(Ga0.25Al0.75)2O3 [R-3c], random mixed crystal
functional: DFT (r2SCAN)
heat of mixing: 9.0 meV per atom
solid-solution interaction parameter W: 0.119 eV per shared site
theoretical density: 4.66 g/cm³
excess volume relative to Vegard's law: 0.1 %

Zr0.5Mg0.5 [P63/mmc], random alloy
functional: DFT (r2SCAN)
heat of mixing: 67.5 meV per atom
solid-solution interaction parameter W: 0.270 eV per shared site
theoretical density: 4.24 g/cm³
excess volume relative to Vegard's law: -1.8 %

Fe0.25Co0.75Si [P213], random alloy
functional: DFT (r2SCAN)
heat of mixing: 1.1 meV per atom
solid-solution interaction parameter W: 0.011 eV per shared site
theoretical density: 6.73 g/cm³
excess volume relative to Vegard's law: 0.0 %

PtSe0.743S1.257 [P-3m1], random alloy
functional: r2SCAN+rVV10
heat of mixing: 7.2 meV per atom
solid-solution interaction parameter W: 0.046 eV per shared site
theoretical density: 8.24 g/cm³
excess volume relative to Vegard's law: 0.9 %